| Formula | Symmetry | Case | Functional | Remark | min. optical phonon freq. at Γ (imag. as negative) [cm-1] |
|---|---|---|---|---|---|
| CuFeNi₆ | P4/mmm, #123 | - | PET-OMat-S (machine-learned potential) | - | 150.5 |
| Fe₅Ga₆Mn | Immm, #71 | - | PET-OMat-S (machine-learned potential) | not the ground state | 92.37 |
| CaO₈SrTi₄ | Amm2, #38 | - | MACE-MPA-0 (machine-learned potential) | - | 109.0 |
| cyclohexasulfur (elemental sulfur) | - | at 1.5 gigapascals | r2SCAN+D3(BJ) | - | 110.8 |
| Ba₃Co₂O₆ | I4/mmm, #139 | - | MACE-MPA-0 (machine-learned potential) | - | -101.0 |
| AgMgPS2O2 | C2 | - | MACE-MPA-0 (machine-learned potential) | - | 52.38 |
| Nb₂RuTaW₄ | R3̄m, #166 | - | DFT-PBEsol | - | 117.2 |
| CaNb₂Se₆ | C2/m, #12 | - | MACE-MPA-0 (machine-learned potential) | - | -38.02 |
| P₄PdSn₃ | I4̄2m, #121 | - | SevenNet-l3i5 (machine-learned potential) | - | 33.92 |
| CuNi₂Se₆ | C2/m, #12 | - | DFT-PBEsol | - | 63.17 |
| C₆H₁₄N₄O₄Te₂ | P1̄, #2 | at 0.5 gigapascals | rVV10 | - | 44.11 |
| YRu | R-3m | - | PET-OMAD-S (machine-learned potential) | - | 124.6 |
| Au4Ga3Pb3 | P3m1 | - | DFT-PBEsol | - | 20.56 |
| CaGaIr₂Y | Imm2, #44 | - | DFT-HSE06 | - | 87.96 |
| Nb7Ru | I4/mmm | - | PET-OMat-S (machine-learned potential) | - | 120.5 |
| Ag₄BaMg₂ | I4/mmm, #139 | - | SevenNet-0 (machine-learned potential) | - | 46.81 |
| AuV₂ | C2/m, #12 | - | SevenNet-0 (machine-learned potential) | - | 92.13 |
| AlNbPd₂ | P6₃/mmc, #194 | - | PET-OMAD-S (machine-learned potential) | - | 77.35 |
| In3AlAs2Sb2 | P3m1 | - | PET-OMAD-S (machine-learned potential) | - | 28.59 |
| Fe₂LaSi | P6₃/mmc, #194 | - | DFT-HSE06 | doubtful: the cell isn't fully relaxed | 57.18 |
| HfZr3Zn8 | P3m1 | - | MACE-MPA-0 (machine-learned potential) | - | 74.25 |
| AlBInP₃ | Imm2, #44 | - | MACE-MPA-0 (machine-learned potential) | - | 71.28 |
| W4RuRhAl6 | P-3m1 | - | PET-OMat-S (machine-learned potential) | - | 100.4 |
| BaHIS | P6₃mc, #186 | - | SevenNet-0 (machine-learned potential) | - | 15.38 |